| crystal | space group | theory | resistivity times mean free path along worst axis [×10⁻¹⁶ Ω m²] |
|---|---|---|---|
| intermetallic Mg2NiAl3 | No. 194 | r²SCAN | 17.6 |
| barium silver antimonide (Ba2Ag3Sb5) | No. 15 | r2SCAN+rVV10 | 63.4 |